[r2SCAN + one-dimensional multiphonon theory with HSE06 coupling] beta-Ga2O3 [C2/m], Ca on Ga's site next to a vacancy of O, on the Ga site with 6 O neighbours at a mean 2.00 Å and the O site with 3 Ga neighbours at a mean 1.87 Å, net spin 1 μB at charge 0 and 0 μB at charge -1, in a metastable form at charge 0 (remark: one charge is never the lowest (negative U); such values missed their lab check badly, and real capture can be far faster): direct multiphonon capture cross-section at 300 K (electron capture at charge 0) = 9.6e-14 cm²
[HISS + one-dimensional multiphonon theory with HSE06 coupling] wurtzite GaN, calcium atom occupying a gallium lattice site complexed with a cadmium atom occupying a gallium lattice site, net spin 0 μB at charge 0 and 1 μB at charge -1 (remark: the spin is unsure; may be a broken-symmetry spin state; from an extrapolated curve; near or past the s-wave limit, so it only shows fast capture; such values missed their lab check badly, and real capture can be far faster): direct multiphonon capture cross-section at 300 K (hole capture at charge -1) = 5.1e-13 cm²
[HSE06 + one-dimensional multiphonon theory] baddeleyite (ZrO2), nitrogen at an interstitial site, net spin 1 μB at charge 0 and 0 μB at charge -1, in a metastable form at charge 0 (remark: one charge is never the lowest (negative U); the host also self-traps holes; other routes probably dominate; depends on where the coupling is taken; such values missed their lab check badly, and real capture can be far faster): direct multiphonon capture cross-section at 300 K (hole capture at charge -1) = 2.7e-16 cm², direct multiphonon capture cross-section at 150 K (hole capture at charge -1) = 2.2e-16 cm², direct multiphonon capture cross-section at 450 K (hole capture at charge -1) = 4.3e-16 cm², direct multiphonon capture coefficient at 300 K (hole capture at charge -1) = 1.7e-09 cm³/s, activation energy of the capture cross-section near 300 K (hole capture at charge -1) = 0.02 eV
[HSE06 + one-dimensional multiphonon theory] orthorhombic Si2N2O [Cmc21], chromium atom occupying a silicon lattice site, net spin 1 μB at charge +1 and 2 μB at charge 0 (remark: such values missed their lab check badly, and real capture can be far faster): direct multiphonon capture cross-section at 300 K (hole capture at charge 0) = 2.1e-16 cm², direct multiphonon capture cross-section at 150 K (hole capture at charge 0) = 3.1e-16 cm², direct multiphonon capture cross-section at 450 K (hole capture at charge 0) = 1.6e-16 cm², direct multiphonon capture coefficient at 300 K (hole capture at charge 0) = 1.6e-09 cm³/s, activation energy of the capture cross-section near 300 K (hole capture at charge 0) = -0.02 eV
[HSE06 + one-dimensional multiphonon theory] HfZrO4 [Pc], gold atom occupying a hafnium lattice site, net spin 0 μB at charge -3 and 1 μB at charge -4 (remark: it has rearranged away from the named sites; one charge is never the lowest (negative U); the repulsion is overstated; such values missed their lab check badly, and real capture can be far faster): direct multiphonon capture cross-section at 300 K (electron capture at charge -3) = 2.5e-23 cm², direct multiphonon capture cross-section at 450 K (electron capture at charge -3) = 2.1e-21 cm², direct multiphonon capture coefficient at 300 K (electron capture at charge -3) = 2.1e-16 cm³/s, activation energy of the capture cross-section near 300 K (electron capture at charge -3) = 0.33 eV
[r2SCAN + one-dimensional multiphonon theory with HSE06 coupling] α-Al2O3 [R-3c], C on O's site next to a vacancy of O, net spin 1 μB at charge -1 and 0 μB at charge -2, in a metastable form at charge -2 (remark: such values missed their lab check badly, and real capture can be far faster): direct multiphonon capture cross-section at 300 K (electron capture at charge -1) = 4.3e-18 cm²
[DD-r2SCAN + one-dimensional multiphonon theory with HSE06 coupling] zinc blende GaAs [F-43m], oxygen atom occupying an arsenic lattice site complexed with a vacancy on the gallium sublattice, net spin 1 μB at charge -1 and 0 μB at charge -2 (remark: other routes probably dominate; such values missed their lab check badly, and real capture can be far faster): direct multiphonon capture cross-section at 300 K (electron capture at charge -1) = 1.2e-21 cm²
[HSE06 + one-dimensional multiphonon theory] 4H-SiC, vacancy on the carbon sublattice complexed with hydrogen at an interstitial site, on the hexagonal site of C, net spin 1 μB at charge +2 and 0 μB at charge +1, in a metastable form at charge +1 (remark: one charge is never the lowest (negative U); from an extrapolated curve; other routes probably dominate; such values missed their lab check badly, and real capture can be far faster): direct multiphonon capture cross-section at 300 K (hole capture at charge +1) = 2.5e-20 cm², direct multiphonon capture cross-section at 150 K (hole capture at charge +1) = 4.5e-21 cm², direct multiphonon capture cross-section at 450 K (hole capture at charge +1) = 5.1e-20 cm², direct multiphonon capture coefficient at 300 K (hole capture at charge +1) = 2.3e-13 cm³/s, activation energy of the capture cross-section near 300 K (hole capture at charge +1) = 0.05 eV
[DD-r2SCAN + one-dimensional multiphonon theory with HSE06 coupling] antiferrodistortive SrTiO3, ruthenium atom occupying a titanium lattice site, net spin 2 μB at charge 0 and 1 μB at charge -1 (remark: the carrier changes its orbital on the way; depends on the cell's size; may include a distortion of the host itself; from an extrapolated curve; such values missed their lab check badly, and real capture can be far faster): direct multiphonon capture cross-section at 300 K (electron capture at charge 0) = 3.5e-15 cm²
[HSE06 + one-dimensional multiphonon theory] diamond-cubic Ge [Fd-3m], Al on Ge's site next to In on Ge's site, net spin 0 μB at charge 0 and 1 μB at charge -1 (remark: the pair isn't bound at some charges; the carrier changes its orbital on the way; from an extrapolated curve; other routes probably dominate; such values missed their lab check badly, and real capture can be far faster): direct multiphonon capture cross-section at 300 K (electron capture at charge 0) = 3.7e-19 cm², direct multiphonon capture cross-section at 150 K (electron capture at charge 0) = 1.2e-21 cm², direct multiphonon capture cross-section at 450 K (electron capture at charge 0) = 4.6e-18 cm², direct multiphonon capture coefficient at 300 K (electron capture at charge 0) = 9.2e-12 cm³/s, activation energy of the capture cross-section near 300 K (electron capture at charge 0) = 0.19 eV
[HISS + one-dimensional multiphonon theory with HSE06 coupling] α-quartz SiO2, phosphorus atom occupying a silicon lattice site complexed with hydrogen at an interstitial site, net spin 1 μB at charge -1 and 0 μB at charge -2, in a metastable form at charge -1 (remark: one charge is never the lowest (negative U); the pair isn't bound at some charges; the repulsion is overstated; such values missed their lab check badly, and real capture can be far faster): direct multiphonon capture cross-section at 300 K (electron capture at charge -1) = 7.3e-24 cm²
[HSE06 + one-dimensional multiphonon theory] alpha-quartz GeO2, yttrium atom occupying a germanium lattice site, net spin 2 μB at charge +1 and 1 μB at charge 0 (remark: it has rearranged away from the named sites; the same atoms are lower as another defect; the spin is unsure; the carrier changes its orbital on the way; a real capture probably passes through an excited state; one vibration describes it poorly; from an extrapolated curve; near or past the s-wave limit, so it only shows fast capture; such values missed their lab check badly, and real capture can be far faster): direct multiphonon capture cross-section at 300 K (hole capture at charge 0) = 3e-15 cm², direct multiphonon capture cross-section at 150 K (hole capture at charge 0) = 2.7e-15 cm², direct multiphonon capture cross-section at 450 K (hole capture at charge 0) = 3.1e-15 cm², direct multiphonon capture coefficient at 300 K (hole capture at charge 0) = 1.1e-08 cm³/s, activation energy of the capture cross-section near 300 K (hole capture at charge 0) = 0.00 eV
[HSE06 + one-dimensional multiphonon theory] wurtzite ZnO, molybdenum atom occupying a zinc lattice site, net spin 1 μB at charge +3 and 2 μB at charge +2 (remark: from an extrapolated curve; other routes probably dominate; the repulsion is overstated; such values missed their lab check badly, and real capture can be far faster): direct multiphonon capture cross-section at 300 K (hole capture at charge +2) = 5.2e-23 cm², direct multiphonon capture cross-section at 150 K (hole capture at charge +2) = 1.6e-24 cm², direct multiphonon capture cross-section at 450 K (hole capture at charge +2) = 2.5e-22 cm², direct multiphonon capture coefficient at 300 K (hole capture at charge +2) = 4.7e-16 cm³/s, activation energy of the capture cross-section near 300 K (hole capture at charge +2) = 0.11 eV
[HISS + one-dimensional multiphonon theory with HSE06 coupling] diamond cubic Si [Fd-3m], indium at a substitutional site complexed with nickel at an interstitial site, net spin 0 μB at charge +1 and 1 μB at charge 0 (remark: a lower electronic state was found; such values missed their lab check badly, and real capture can be far faster): direct multiphonon capture cross-section at 300 K (hole capture at charge 0) = 1e-14 cm²
[HSE06 + one-dimensional multiphonon theory] anatase (TiO2), manganese atom occupying a titanium lattice site, net spin 2 μB at charge +1 and 3 μB at charge 0 (remark: the same atoms are lower as another defect; the spin is unsure; may be a broken-symmetry spin state; other routes probably dominate; such values missed their lab check badly, and real capture can be far faster): direct multiphonon capture cross-section at 300 K (electron capture at charge +1) = 2e-21 cm², direct multiphonon capture cross-section at 150 K (electron capture at charge +1) = 4.8e-22 cm², direct multiphonon capture cross-section at 450 K (electron capture at charge +1) = 1.1e-20 cm², direct multiphonon capture coefficient at 300 K (electron capture at charge +1) = 2.5e-14 cm³/s, activation energy of the capture cross-section near 300 K (electron capture at charge +1) = 0.09 eV
[DD-r2SCAN + one-dimensional multiphonon theory with HSE06 coupling] beta-Si3N4 [P63/m], hydrogen at an interstitial site complexed with hydrogen at an interstitial site, net spin 1 μB at charge -1 and 0 μB at charge -2, in a metastable form at charge -2 (remark: one charge is never the lowest (negative U); a lower electronic state was found; the pair isn't bound at some charges; such values missed their lab check badly, and real capture can be far faster): direct multiphonon capture cross-section at 300 K (electron capture at charge -1) = 2.1e-19 cm²